| Crystal | Space group | Method | Remark | Result |
|---|---|---|---|---|
| Cr2Rh3Pt3 | Pmmm | r2SCAN | - | elastic constant C11 363 GPa; elastic constant C12 166 GPa; elastic constant C13 171 GPa; elastic constant C22 361 GPa; elastic constant C23 169 GPa; elastic constant C33 357 GPa |
| KLi3PbO4 | P-1 | r2SCAN | - | elastic constant C24 3.1 GPa; elastic constant C25 -0.8 GPa; elastic constant C26 -2.4 GPa; elastic constant C34 1.8 GPa; elastic constant C35 -14.0 GPa; elastic constant C36 -4.8 GPa |
| PtTe5 | Cmmm | r²SCAN+rVV10 | elastically unstable | elastic constant C11 98.4 GPa; elastic constant C12 18.1 GPa; elastic constant C13 10.1 GPa; elastic constant C22 30.7 GPa; elastic constant C23 3.6 GPa; elastic constant C33 165 GPa |
| Au5ZnSn | P4/mmm | r2SCAN | elastically unstable | elastic constant C11 133 GPa; elastic constant C12 87.4 GPa; elastic constant C13 104 GPa; elastic constant C33 123 GPa; elastic constant C44 6.6 GPa; elastic constant C66 -14.0 GPa |
| CuMg2IrO6 | P2_1/c | r2SCAN | - | elastic constant C46 -11.0 GPa |
| Cs8HfMo6O24 | C2/m | r2SCAN | - | elastic constant C11 42.3 GPa; elastic constant C12 10.9 GPa; elastic constant C13 20.7 GPa; elastic constant C22 44.3 GPa; elastic constant C23 17.7 GPa; elastic constant C33 40.8 GPa |
| Mg8Pd2Au | C2/m | r2SCAN | - | elastic constant C46 2.8 GPa |
| La4N2SeS2 | C2/m | r²SCAN+rVV10 | - | elastic constant C11 113 GPa; elastic constant C12 48.9 GPa; elastic constant C13 42.9 GPa; elastic constant C22 130 GPa; elastic constant C23 22.4 GPa; elastic constant C33 37.0 GPa |
| Mg5Zn | P4/mmm | r2SCAN | - | elastic constant C11 65.1 GPa; elastic constant C12 22.9 GPa; elastic constant C13 41.4 GPa; elastic constant C33 46.1 GPa; elastic constant C44 30.3 GPa; elastic constant C66 22.2 GPa |
| FePd4Au | Pmmm | r2SCAN | - | elastic constant C11 221 GPa; elastic constant C12 173 GPa; elastic constant C13 126 GPa; elastic constant C22 207 GPa; elastic constant C23 165 GPa; elastic constant C33 244 GPa |
| V6CrFe | Cmmm | r2SCAN | - | elastic constant C11 314 GPa; elastic constant C12 117 GPa; elastic constant C13 67.7 GPa; elastic constant C22 277 GPa; elastic constant C23 133 GPa; elastic constant C33 253 GPa |
| Ba2Sr3Pd | Immm | r2SCAN | - | elastic constant C11 25.0 GPa; elastic constant C12 10.0 GPa; elastic constant C13 4.8 GPa; elastic constant C22 27.4 GPa; elastic constant C23 8.8 GPa; elastic constant C33 20.6 GPa |